compound & symmetry & case & method & smallest direct energy gap from single-shot GW with r²SCAN orbitals and eigenvalues [eV] & G₀W₀/r²SCAN gap difference E_g(direct) − E_g(fundamental) [eV] \\
\hline
Ba3ONBr & P3m1, #156 & start: r²SCAN & G₀W₀@r2SCAN & 2.23 & 0.00 \\
ZnInGaSe4 & I-4, #82 & - & G₀W₀@r2SCAN & 2.29 & 0.00 \\
Ba2TiOF6 & Cc & - & G₀W₀@r2SCAN & 7.16 & 0.00 \\
Li10Zn4O9 & P42/nmc, #137 & - & G₀W₀@r2SCAN & 5.11 & 0.00 \\